{"compound": "3C-Ag", "system": "ε_biax = +1.5% in the (111) plane", "method": "DFT-LDA", "remark": "doubtful: the k-mesh, or the interpolation on it, may be too coarse", "E(ε) − E(0) [meV atom⁻¹]": 4.849, "half-trace of the in-plane stress tensor (compression negative) [GPa]": 3.064}
{"compound": "RuAsSe", "space_group": "P21", "system": "ε_biax = +1% in the (001) plane", "method": "PET-OMAD-S (machine-learned potential)", "E(ε) − E(0) [meV atom⁻¹]": 3.427, "half-trace of the in-plane stress tensor (compression negative) [GPa]": 3.107}
{"compound": "AuSnSb", "space_group": "P213", "system": "under biaxial strain of +3% in the (001) plane, other dimensions fixed", "method": "PET-MAD-S 1.6 (machine-learned potential)", "E(ε) − E(0) [meV atom⁻¹]": 24.20, "half-trace of the in-plane stress tensor (compression negative) [GPa]": 4.768}
{"compound": "ZrAs2O6F2", "space_group": "P-3m1", "system": "+2.4% axial strain along [0001] at fixed cross-section", "method": "r²SCAN+D3(BJ)", "remark": "doubtful: it relaxed to a cell whose proportions differ from the given one's by over 8%", "E(ε) − E(0) [meV atom⁻¹]": -0.248, "uniaxial stress (tension positive) [GPa]": 0.260}
{"compound": "Cr2Mn3Al", "space_group": "P4/mmm", "system": "+1.5% biaxial strain in the (100) plane, other dimensions held", "method": "MACE-MPA-0 (machine-learned potential)", "E(ε) − E(0) [meV atom⁻¹]": 6.058, "half-trace of the in-plane stress tensor (compression negative) [GPa]": 5.277}
{"compound": "A15 V3Ir", "system": "shear strain of +3% between the [110] and [001] directions", "method": "DFT-LDA", "E(ε) − E(0) [meV atom⁻¹]": 3.960, "tangential stress [GPa]": 3.273}
{"compound": "Zn4SiGe3O12", "space_group": "Cm", "system": "ε_biax = +2% in the (010) plane", "method": "PET-OMAD-S (machine-learned potential)", "E(ε) − E(0) [meV atom⁻¹]": 2.593, "half-trace of the in-plane stress tensor (compression negative) [GPa]": 1.388}
{"compound": "YLuN2", "space_group": "P-3m1", "system": "under biaxial strain of +2.4% in the (0001) plane, other dimensions fixed", "method": "WC", "E(ε) − E(0) [meV atom⁻¹]": 20.69, "half-trace of the in-plane stress tensor (compression negative) [GPa]": 9.536}
{"compound": "Nb2MoWSe8", "space_group": "Pm", "system": "ε_biax = +2% in the (001) plane", "method": "r²SCAN+D3(BJ)", "E(ε) − E(0) [meV atom⁻¹]": 10.88, "half-trace of the in-plane stress tensor (compression negative) [GPa]": 4.103}
{"compound": "BeZnSe2", "space_group": "Cm", "system": "+1.6% uniaxial strain along [010], other dimensions held", "method": "PET-OMat-S (machine-learned potential)", "E(ε) − E(0) [meV atom⁻¹]": 1.790, "uniaxial stress (tension positive) [GPa]": 1.762}
{"compound": "ZrCoGe", "space_group": "Pnma", "system": "ε_biax = +1% in the (001) plane", "method": "MACE-MPA-0 (machine-learned potential)", "E(ε) − E(0) [meV atom⁻¹]": 2.230, "half-trace of the in-plane stress tensor (compression negative) [GPa]": 2.240}
{"compound": "LaLuV2O8", "space_group": "I-4m2", "system": "ε_biax = -1.6% in the (100) plane", "method": "MACE-MPA-0 (machine-learned potential)", "E(ε) − E(0) [meV atom⁻¹]": 7.054, "half-trace of the in-plane stress tensor (compression negative) [GPa]": -5.083}
{"compound": "chalcopyrite MgSiAs2", "space_group": "I-42d", "system": "+1.5% shear strain between [100] and [001]", "method": "MACE-MPA-0 (machine-learned potential)", "E(ε) − E(0) [meV atom⁻¹]": 0.637, "tangential stress [GPa]": 0.566}
{"compound": "Ni5Al6", "space_group": "Immm", "system": "ε_biax = +2% in the (001) plane", "method": "EAM (force field)", "E(ε) − E(0) [meV atom⁻¹]": 7.806, "half-trace of the in-plane stress tensor (compression negative) [GPa]": 4.837}
{"compound": "Y3Pd2In3", "space_group": "P-62m", "system": "ε_biax = -1.6% in the (0001) plane", "method": "r²SCAN+D3(BJ)", "remark": "doubtful", "E(ε) − E(0) [meV atom⁻¹]": 5.009}
{"compound": "InAlPAs", "space_group": "Pmm2", "system": "uniaxially strained by +1.5% along [001]", "method": "PET-OMat-S (machine-learned potential)", "E(ε) − E(0) [meV atom⁻¹]": 1.031, "uniaxial stress (tension positive) [GPa]": 0.919}
{"compound": "double perovskite LiLa2NbO6", "system": "uniaxially strained by +1% along [001]", "method": "PET-MAD-S 1.6+D3(BJ) (machine-learned potential)", "E(ε) − E(0) [meV atom⁻¹]": 0.571, "uniaxial stress (tension positive) [GPa]": 1.457}
{"compound": "Fe7Ni", "space_group": "Pmmm", "system": "+2% biaxial strain in the (100) plane, other dimensions held", "method": "PET-OMat-S (machine-learned potential)", "E(ε) − E(0) [meV atom⁻¹]": 8.885, "half-trace of the in-plane stress tensor (compression negative) [GPa]": 6.106}
{"compound": "Nb15V", "space_group": "Cmmm", "system": "+2.25% shear strain between [001] and [100]", "method": "r²SCAN", "remark": "doubtful", "E(ε) − E(0) [meV atom⁻¹]": 0.511}
{"compound": "W3MoO12", "space_group": "Pmm2", "system": "under biaxial strain of +1% in the (010) plane, other dimensions fixed", "method": "r²SCAN", "E(ε) − E(0) [meV atom⁻¹]": 2.485, "half-trace of the in-plane stress tensor (compression negative) [GPa]": 3.189}
{"compound": "Sc2HfZr2Co2", "space_group": "P1", "system": "uniaxially strained by -1% along [100]", "method": "PET-OMat-S (machine-learned potential)", "E(ε) − E(0) [meV atom⁻¹]": 0.551, "uniaxial stress (tension positive) [GPa]": -0.857}
{"compound": "Al4CO4", "space_group": "Cmc21", "system": "+1% uniaxial strain along [100]", "method": "DFT-LDA", "E(ε) − E(0) [meV atom⁻¹]": 0.789, "uniaxial stress (tension positive) [GPa]": 2.144}
{"compound": "TlSe-type InGaSe2", "system": "ε_biax = +2.4% in the (001) plane", "method": "r²SCAN", "E(ε) − E(0) [meV atom⁻¹]": 5.108, "half-trace of the in-plane stress tensor (compression negative) [GPa]": 1.260}
{"compound": "RbBrCl2", "space_group": "R-3m", "system": "under biaxial strain of +2% in the (0001) plane, other dimensions fixed", "method": "DFT-LDA", "E(ε) − E(0) [meV atom⁻¹]": 3.466, "half-trace of the in-plane stress tensor (compression negative) [GPa]": 0.920}
{"compound": "Pb4SnSe3Te2", "space_group": "I4mm", "system": "ε_biax = -2% in the (001) plane", "method": "PET-OMAD-S (machine-learned potential)", "E(ε) − E(0) [meV atom⁻¹]": 10.22, "half-trace of the in-plane stress tensor (compression negative) [GPa]": -2.845}
{"compound": "W", "space_group": "Fd-3m", "system": "ε_biax = +0.75% in the (001) plane", "method": "EAM (force field)", "E(ε) − E(0) [meV atom⁻¹]": 4.893, "half-trace of the in-plane stress tensor (compression negative) [GPa]": 6.231}
{"compound": "PdSe2", "space_group": "P21/c", "system": "ε_biax = -3% in the (010) plane", "method": "optB88-vdW", "E(ε) − E(0) [meV atom⁻¹]": 13.95, "half-trace of the in-plane stress tensor (compression negative) [GPa]": -3.373}
{"compound": "Au2CuAgIn4Te8", "space_group": "Amm2", "system": "ε_biax = +1% in the (001) plane", "method": "PET-OMat-S+D3(BJ) (machine-learned potential)", "E(ε) − E(0) [meV atom⁻¹]": 0.704, "half-trace of the in-plane stress tensor (compression negative) [GPa]": 0.361}
{"compound": "TaMn2Ga", "space_group": "P4/mmm", "system": "+3.6% biaxial strain in the (001) plane, other dimensions held", "method": "rMS-RPBEl", "remark": "doubtful", "E(ε) − E(0) [meV atom⁻¹]": 53.58, "half-trace of the in-plane stress tensor (compression negative) [GPa]": 3.088}
{"compound": "N", "space_group": "P63/mmc", "system": "ε_biax = +2% in the (0001) plane", "method": "PET-OMat-S+D3(BJ) (machine-learned potential)", "E(ε) − E(0) [meV atom⁻¹]": 0.131, "half-trace of the in-plane stress tensor (compression negative) [GPa]": 0.046}
{"compound": "beta-quartz SiO2", "system": "+1.6% axial strain along [0001] at fixed cross-section", "method": "PET-OMat-S+D3(BJ) (machine-learned potential)", "E(ε) − E(0) [meV atom⁻¹]": 2.232, "uniaxial stress (tension positive) [GPa]": 3.180}
{"compound": "murdochite-type Mg6MnO8", "system": "uniaxially strained by -1% along [001]", "method": "PET-OMat-S (machine-learned potential)", "E(ε) − E(0) [meV atom⁻¹]": 0.670, "uniaxial stress (tension positive) [GPa]": -2.143}